| compound | case | theory | remark | TS energy vs. gas-phase reactant [eV] |
|---|---|---|---|---|
| surface reaction CH3CH2OH* → CH3CH2O* + H* over Ru(0001) in the presence of 2.5 adsorbed acac groups per nm² | 1.59 nm² cell, acac: acetylacetonate | RPBE//rev-vdW-DF2 | the barrier may be too high, as the path starts above the reactants' lowest state; any barrier to entering the layer is left out | 1.00 |
| the reaction MoHCp(CO)3* → MoCp(CO)3* + H* on Mo(110) precovered with 1.7 (Cp) per nm² | 1.75 nm² cell | RPBE//rev-vdW-DF2 | - | -2.77 |
| the reaction Ir(acac)3* → Ir(CH3C(O)CC(CH3)O)(acac)2* + H* on Ir(211) precovered with 5.5 CH3 per nm² | 1.82 nm² cell, acac: acetylacetonate | optB88-vdW//rev-vdW-DF2 | the same calculation in rev-vdW-DF2 missed its lab check on clean surfaces' barriers; any barrier to entering the layer is left out | -0.34 |